First-principles data

1. Na$_2$PrIO$_6$ (space group P2$_1$/c): HSE06 hybrid DFT (remark: 4f levels left out) computed minimum direct band gap 4.68 eV